O-vacancy defect near the interface between SiO2 and GaN(1-100), 5.4 Å into the amorphous SiO2 from interface 1, at a site bonded to 2 Si by HSE06 (remark: one site in one model; a metastable level; this method missed its lab check; includes rebonding) -> mass-weighted displacement ΔQ between the charge states (+2/+1) 8.4 amu^½ Å
amorphous HfO2 surface model (OH coverage = 6.7 nm⁻²), band of the skeletal bend at Hf bonded to six O (mixed with the skeletal bend at Hf bonded to Cl and six O; antisymmetric Hf-O stretch of OH bonded to two Hf; one mode per cell) at the reacting site after the step O-H* + O-HfCl3* → (O)2HfCl2* + HCl (earlier: HfCl4 binds at O-H and loses Cl as HCl), 1.2 nm² cell by rev-vdW-DF2 (remark: not checked against measurements; one small patch, and a learned potential made the glass; the product may have lower forms; less sure, as it couples to atoms that were held) -> infrared intensity (per cell, field normal to the surface) 1.9 km/mol
gaseous TeEtF, name: ethylfluorotellurium by binary-encounter-Bethe (BEB) theory on G0W0 levels//ωB97X-D3(BJ) (remark: not checked against measurements) -> total electron-impact ionization cross section at 70 eV 12.1 Å², total electron-impact ionization cross section at 100 eV 11.7 Å², total electron-impact ionization cross section at 200 eV 9.19 Å², total electron-impact ionization cross section at 500 eV 5.38 Å², total electron-impact ionization cross section at 1000 eV 3.26 Å²
B substituted at the Mo position in non-crystalline MoN, mean over sites by r2SCAN (remark: not checked against measurements; a learned potential made the glass; other atoms move most in some hops; some hops don't start from their lowest state; the glass settled further at some sites; sites were chosen for an easy hop of the host's atom) -> barrier to hop into a neighbouring Mo vacancy 0.69 eV
O vacancy near the amorphous Al2O3/β-Ga2O3(-201) interface, 0.7 Å into the amorphous Al2O3 from interface 2 by r2SCAN (remark: one site in one model; a lower structure may be missing; the same calculation in HSE06 missed its lab check) -> transition level above valence band of β-Ga2O3 (+2/0) 2.87 eV
acidic Zr–O hydrolysis (cluster: ZrF3-OZr(OH)3, model for: ZrO2, etchant: aq. H3O⁺), 3 further explicit waters, etchant at 1 mol/L, hydrolysis by ωB97M-V/SMD//B3LYP-D4 (remark: this method missed its lab check; the change with temperature is unreliable; the metal has fewer neighbors than in many solids, so may react far more easily than its film; the metal may hold too few waters; ωB97M-V's barriers on metals are below measured ones; forms with a further bridge, which can be much lower, were left out) -> Gibbs energy barrier at 80 °C (largest rise from the reactants or any minimum reached first) 59.7 kJ/mol, log10 of the Eyring rate per bond in s⁻¹ (80 °C, 1 mol/L of etchant) 4.0, Gibbs energy barrier at 160 °C (largest rise from the reactants or any minimum reached first) 60.0 kJ/mol, log10 of the Eyring rate per bond in s⁻¹ (160 °C, 1 mol/L of etchant) 5.7
RhSi [Pnma], indium diffusion by exchange with a vacancy, on Si's site, paired with a vacancy of Si, axes b < a < c by r2SCAN -> Bader charge of In (in the lowest state) 0.68 e, magnetic moment of In (in the lowest state) 0 μB, relaxation volume (in the lowest state) 4.9 Å³, shortest In-Rh distance (in the lowest state) 2.58 Å, shortest In-Si distance (in the lowest state) 2.69 Å
α-In2Se3-type monolayer of AlGaSe3 (Se-Al-Se-Ga-Se from the bottom), the polar form is the one with its fourfold metal below, in the reversed form with its fourfold metal above, on the polar form's lattice by r2SCAN (remark: not checked against measurements) -> energy relative to the polar form -332.70 meV per 5-atom cell, electrostatic potential step (vacuum above minus below) 1.735 V
bare (110) face of GaAs, C atom (in C2H5; bonded to 2 H and C, and to Ga of the surface) of reacted GaEt3 (split into C4H10Ga (on As) and C2H5 (on Ga)), coverage 0.74 per nm² by HSE06 ΔSCF on r2SCAN+rVV10 geometries (remark: its lab check passed, but had no case like this; other products may be lower) -> core-level C 1s binding energy (from the vacuum level of the adsorbate-free surface, calibrated to one measured line) 288.09 eV
gas-phase ligand-exchange reaction Hf(N(CH3)2)4 + Al(CH3)3 → Hf(N(CH3)2)3(CH3) + Al(N(CH3)2)(CH3)2 by ωB97X-D3(BJ) -> Al-N distance (new bond in the second product) 1.78 Å, Al-N Mayer bond order (new bond in the second product) 1.14, Hirshfeld charge on the Al in the second product 0.57 e
amorphous In-Ga-Zn oxide (In:Ga:Zn = 1:4:1), O atom (bonded to 1 In and 2 Ga; 2.60 Å from the defect) at interstitial H (charge -1; as H on metal; nearest metals In at 1.9 Å, Ga at 1.9 Å, Zn at 2.6 Å, Ga at 2.8 Å and Zn at 3.1 Å) by r2SCAN (remark: not checked against measurements; a learned potential made the glass; usually not the lowest form at this charge; includes a lasting rearrangement of the glass; without the cell's charged background, about 0.2 eV higher per unit of positive charge; with the core hole its sign may differ) -> initial-state O 1s binding-energy shift (relative to its element's mean in the defect-free film) -0.09 eV, initial-state O 1s binding-energy shift (relative to the same atom without the defect) -0.11 eV
isolated O adatom on Nb(110) by RPBE (remark: the same calculation in r2SCAN+rVV10 missed its lab check on barriers) -> hopping diffusion barrier in the easiest direction 0.469 eV